Simulation summary

Compound  Space group  System  Functional  Hole effective mass (harmonic mean over directions) [m_e]
Cd4Te3S  No. 8  -  r2SCAN  0.253
AlB5N6  No. 189  -  PBE+D3(BJ)  0.922
HfGeSi2O8  Immm  on the lattice of HfSnSi2O8  r2SCAN  1.596
GeSi5N8  No. 6  +2.25% [001]/[010] shear strain  PBEsol  1.027